Calculated properties

## La2GaNiO6 in R-3
r²SCAN results
density: 7.209 g/cm^3
average distance from each atom to its closest neighbor: 2.051 Å
cell length a: 5.507 Å
lattice parameter c: 13.21 Å
mean distance between the gallium site and the 6 closest atoms: 1.967 Å

## InSb2Se4 in Cm, #8, ordered Cm structure
rev-vdW-DF2 results
density: 6.017 g/cm^3
average distance from each atom to its closest neighbor: 2.829 Å
cell length a: 25.57 Å
lattice constant b: 4.112 Å
lattice parameter c: 7.109 Å
∠(a, c) of the conventional cell: 95.24 deg